{"formula": "ZrTaMoWSi8", "sg": "P2", "xc": "r²SCAN", "D(E) averaged from about 0.4 eV below to about 0.4 eV above E_F [states/eV per atom]": 0.300, "enthalpy of mixing ΔH_mix from the C222 end members ZrTaW2Si8 and ZrTaMo2Si8 [meV per atom]": -0.362}